Within PBEsol, cubic La2TiCoO6 (Fm-3m) is found to have a ΔE_f of -2.91 eV per atom. Within vdW-DF-cx, ScY2AlN4 (Cmmm) is found to have a ΔE_f of -1.83 eV per atom. Within PBEsol, tetragonal KGe2Br5 (I4/mcm) (remark: doubtful: it includes the strain energy of another functional's geometry) is found to have a ΔE_f of -0.99 eV per atom. Within PET-OMat-S (machine-learned potential), orthorhombic HfTiSe4 (Cmmm) is found to have a ΔE_f of -1.06 eV per atom.